monoclinic HfO$_2$ (space group #14), Zr$_{\mathrm{Hf}}$-H$_{\mathrm{i}}$ associate, net spin 1 μB at charge 0 and 0 μB at charge -1, in a metastable form at charge 0 by HSE06 + one-dimensional multiphonon theory (remark: one charge is never the lowest (negative U); depends on where the coupling is taken; such values missed their lab check badly, and real capture can be far faster) -> direct non-radiative multiphonon capture cross-section for electrons at 300 K, defect initially in charge state 0 4.2e-17 cm², direct non-radiative multiphonon capture cross-section for electrons at 150 K, defect initially in charge state 0 1.7e-17 cm², direct non-radiative multiphonon capture cross-section for electrons at 450 K, defect initially in charge state 0 9.6e-17 cm², C$_n$ (300 K, direct multiphonon capture, defect charge q = 0 before capture) 3.9e-10 cm³/s, thermal activation energy of σ$_n$ near 300 K, electron capture at q = 0 0.05 eV
beta-Si$_3$N$_4$, Sb$_{\mathrm{N}}$, on the N site with 3 Si neighbours at a mean 1.74 Å, net spin 1 μB at charge +3 and 0 μB at charge +2, in a metastable form at charge +2 by HSE06 + one-dimensional multiphonon theory (remark: it has rearranged away from the named sites; the repulsion is overstated; such values missed their lab check badly, and real capture can be far faster) -> σ$_p$(T = 300 K) for direct multiphonon capture of a hole at a defect of charge +2 3e-22 cm², σ$_p$(T = 150 K) for direct multiphonon capture of a hole at a defect of charge +2 3.2e-24 cm², σ$_p$(T = 450 K) for direct multiphonon capture of a hole at a defect of charge +2 2.5e-21 cm², direct multiphonon rate coefficient for hole capture at T = 300 K into the defect with initial charge q = +2 3.5e-15 cm³/s, apparent activation energy E$_σ$ for hole capture at charge +2, from the cross-section near 300 K 0.15 eV
Si, As$_{\mathrm{Si}}$-C$_{\mathrm{Si}}$ associate, net spin 1 μB at charge 0 and 0 μB at charge -1 by HISS + one-dimensional multiphonon theory with HSE06 coupling (remark: the pair isn't bound at some charges; such values missed their lab check badly, and real capture can be far faster) -> direct non-radiative multiphonon capture cross-section for electrons at 300 K, defect initially in charge state 0 1.2e-14 cm²
wurtzite GaN (space group P63mc), Mn on Ga's site, net spin 4 μB at charge 0 and 5 μB at charge -1 by r2SCAN + one-dimensional multiphonon theory with HSE06 coupling (remark: such values missed their lab check badly, and real capture can be far faster) -> direct non-radiative multiphonon capture cross-section for electrons at 300 K, defect initially in charge state 0 5.4e-18 cm²
4H-SiC, Si$_{\mathrm{i}}$, net spin 1 μB at charge +1 and 0 μB at charge 0 by r2SCAN + one-dimensional multiphonon theory with HSE06 coupling (remark: a lower state was found; one charge is never the lowest (negative U); other routes probably dominate; such values missed their lab check badly, and real capture can be far faster) -> direct non-radiative multiphonon capture cross-section for electrons at 300 K, defect initially in charge state +1 4.2e-17 cm²
ZnGaInO$_4$ (space group #10), Se$_{\mathrm{O}}$, with its cations ordered, on the O site with 1 Ga + 3 In neighbours at a mean 2.15 Å, net spin 1 μB at charge +1 and 0 μB at charge 0, in a metastable form at charge +1 by HSE06 + one-dimensional multiphonon theory (remark: one charge is never the lowest (negative U); the carrier changes its orbital on the way; from an extrapolated curve; other routes probably dominate; such values missed their lab check badly, and real capture can be far faster) -> σ$_p$(T = 300 K) for direct multiphonon capture of a hole at a defect of charge 0 2.3e-16 cm², σ$_p$(T = 150 K) for direct multiphonon capture of a hole at a defect of charge 0 3.6e-16 cm², σ$_p$(T = 450 K) for direct multiphonon capture of a hole at a defect of charge 0 1.7e-16 cm², direct multiphonon rate coefficient for hole capture at T = 300 K into the defect with initial charge q = 0 1.9e-09 cm³/s, apparent activation energy E$_σ$ for hole capture at charge 0, from the cross-section near 300 K -0.02 eV